LDA+U gives Ba2NiF6 in P-3m1, #164 a cell volume per atom of 13.5 Å^3/atom.
HSE06 gives a substitutional Sn impurity at the Bi site (Sn_Bi) in a sheet of MgBi2Te4 (site fraction 1/8) a computed largest gap near E_F of 0.848 eV and a computed E_LUMO − E_HOMO of 0.000 eV.
HSE06 gives the (11-20) surface of Ta3MoGa2C2 in P3m1, #156 (d_slab = 7.7 Å) a computed band gap of 0.00 eV.
PBEsol predicts that the (101) surface of Sc5Si3 in I4/mcm, #140 (d_slab = 9.5 Å) has a surface formation energy of 1.45 J/m2.